Simulation summary

Calculations on gaseous Mn(CO)2⁻ (triplet, anion of: dicarbonylmanganese) with ωB97X-D3(BJ) (remark: a ground state's spin is unsure) yield a net Hirshfeld charge on the Mn atom of -0.05 e, a Hirshfeld group charge per coordinated carbonyl of -0.47 e, an unpaired spin population on manganese from Hirshfeld analysis of 3.19 and a Hirshfeld spin population on each CO ligand of -0.60.

With ωB97X-D3(BJ), we obtain for gaseous MnCp(NH2) (name: amido(cyclopentadienyl)manganese) a net Hirshfeld charge on the Mn atom of 0.43 e, a sum of Hirshfeld atomic charges over the C5H5 ligand of -0.16 e, a Hirshfeld group charge q(NH2) of the amido ligand of -0.27 e, an unpaired spin population on manganese from Hirshfeld analysis of 4.60, an integrated spin density on the cyclopentadienyl moiety (Hirshfeld partitioning) of 0.25 and a Hirshfeld spin population on the NH2 ligand of 0.16.